First-principles data

Compound; Space group; Method; Density [g/cc]; Energy above the convex hull of competing phases [meV per atom]; E_coh [eV atom⁻¹]
Ca3BaLi6P2N8; P-3m1; r2SCAN; 3.36; 34; 4.11